* aqueous conversion of [BiF(H2O)7]²⁺ (dodecahedral, singlet) to [BiF(H2O)6]²⁺ (pentagonal bipyramidal, singlet), balanced with H2O(l): ωB97M-V/SMD//B3LYP-D4 with no outer waters (remark: not checked against measurements) standard Gibbs free energy change at 25 °C 8.3 kJ mol⁻¹
* aqueous conversion of [Co(C5H10NO2S)(H2O)3]⁺ (octahedral, quartet, ligand bound by 1 amine N, 1 carboxyl O and 1 thioether S) to [Co(C5H10NO2S)(H2O)2]⁺ (square pyramidal, quartet, ligand bound by 1 amine N, 1 carboxyl O and 1 thioether S), balanced by liquid water; ligand, in any protonation state: L-methioninate: ωB97M-V/SMD//B3LYP-D4 with no outer waters (remark: not checked against measurements) standard Gibbs free energy change at 25 °C 19.4 kJ mol⁻¹
* aqueous conversion of [Cu(C10H12N2O8)]²⁻ (distorted octahedral, doublet, ligand bound by 2 amine N and 4 carboxyl O) to [Cu(C10H12N2O8)(H2O)]²⁻ (square pyramidal, doublet, ligand bound by 2 amine N and 2 carboxyl O), balanced by liquid water; ligand, in any protonation state: ethylenediaminetetraacetate: PBE0-D3(BJ)/SMD//B3LYP-D4 with no outer waters (remark: not checked against measurements) standard Gibbs free energy change at 25 °C 22.6 kJ mol⁻¹
* aqueous conversion of [Zr(H2NSO3)(OH)3(H2O)3] (capped octahedral, singlet, ligand bound by 1 sulfuryl O) to [Zr(H2NSO3)(OH)3(H2O)2] (octahedral, singlet, ligand bound by 1 sulfuryl O), balanced by liquid water; ligand, in any protonation state: sulfamate: ωB97M-V/SMD//B3LYP-D4 with 12 explicit outer waters and a learned potential's vibrations (remark: not checked against measurements; unsure by about 10 kJ/mol) standard Gibbs free energy change at 25 °C 9.0 kJ mol⁻¹
* aqueous-phase transformation of octahedral [HfCl2(OH)3(H2O)]⁻ (S = 0) into trigonal bipyramidal [HfCl2(OH)3]⁻ (S = 0), balanced with H2O(l): r²SCAN-D4/SMD//B3LYP-D4 with no outer waters (remark: not checked against measurements) standard Gibbs free energy change at 25 °C 18.4 kJ mol⁻¹
* aqueous conversion of [Mn(C6H5N3)(H2O)5]²⁺ (octahedral, sextet, ligand bound by 1 ring N, protonated at ring N) to [Mn(C6H5N3)(H2O)6]²⁺ (pentagonal bipyramidal, sextet, ligand bound by 1 ring N, protonated at ring N), balanced by liquid water; ligand, in any protonation state: benzotriazole: LC-ωPBE-D3(BJ)/SMD//B3LYP-D4 with no outer waters (remark: not checked against measurements) standard Gibbs free energy change at 25 °C 30.9 kJ mol⁻¹
* aqueous conversion of [TiO(NH3)(H2O)4]²⁺ (octahedral, singlet) to [Ti(NH3)(OH)2(H2O)3]²⁺ (octahedral, singlet), balanced with H2O(l): LC-ωPBE-D3(BJ)/SMD//B3LYP-D4 with no outer waters (remark: not checked against measurements) standard Gibbs free energy change at 25 °C 15.6 kJ mol⁻¹
* the aqueous conversion of [Al(H3SiO4)2(H2O)4]⁺ (octahedral, singlet, ligand bound by 2 O, protonated at O ×6) to [Al(H3SiO4)2(H2O)3]⁺ (trigonal bipyramidal, singlet, ligand bound by 2 O, protonated at O ×6), balanced by liquid water; ligand, in any protonation state: silicate: PBE0-D3(BJ)/SMD//B3LYP-D4 with no outer waters (remark: not checked against measurements) standard Gibbs free energy change at 25 °C 3.4 kJ mol⁻¹